Crystal & Case & Method & Remark & Core-level Hf 4f7/2 binding energy (from the vacuum level of the adsorbate-free surface, calibrated to one measured line) [eV] \\
\hline
amorphous HfO2 surface at a coverage of 6.7 F atoms per nm² & surface Hf atom (bonded to 5 O and F, and to O of the adsorbate; 3.4 Å below the adsorbate-free surface's top heavy atom) beside intact adsorbed MoO2Cl2, coverage = 0.84/nm2 & r2SCAN ΔSCF on r2SCAN+rVV10 geometries & its lab check passed, but had no case like this; one small patch, and a learned potential made the glass; the surface is metastable, as it has a lower form; its calibration, in a metal, may not carry over; at best metastable, as a reacted form is lower; less sure for a transition metal in a compound & 22.38 \\